Computed values

1. Ti6Ga2C [P4/mmm]: r2SCAN meta-GGA lattice constant a 4.132 Å, lattice constant c 7.987 Å, density 5.342 g/cm³, mean distance to the nearest neighbour 2.416 Å
2. WNi4 [I4/m], +1.5% biaxial strain in the (110) plane: r2SCAN meta-GGA density of states within about 0.2 eV of the Fermi level 0.898 states/eV per atom, energy relative to the unstrained cell 5.527 meV/atom, mean in-plane stress, positive in tension 5.160 GPa